The band of the symmetric Hf-C stretch of CH bonded to two C and Hf (mixed with the skeletal bend at N bonded to two C and Hf; skeletal bend at HfH bonded to five C, N and O; 2 modes per cell) at the reacting site after the step O-Hf(C5H5)(NMe2)2* → O-HfH(C5H5)(NMe2)* + MeN=CH2 (earlier: HfCp(NMe2)3 binds at O-H and loses NMe2 as HNMe2) on α-cristobalite SiO2(101) with 4.9 single silanols per nm² (1.6 nm² cell) was studied in r2SCAN+rVV10 (remark: not checked against measurements; the product may have lower forms; less sure, as it couples to atoms that were held), where its infrared band strength per cell for out-of-plane polarisation equals 2.1 km/mol.
The band of the bend of SiH bonded to three Si (2 modes per cell) at the reacting site after the step SbH3(g) → SbH2* + H* (at the two atoms of one dimer (bare Si and bare Si)) on pristine Si(001)(2×1) (2.4 nm² per periodic cell) was studied in r2SCAN+rVV10 (remark: not checked against measurements; this method's intensities are noisy on Si and Ge, and weak ones by twofold or more; the product may have lower forms), where its infrared band strength per cell for out-of-plane polarisation equals 1.1 km/mol.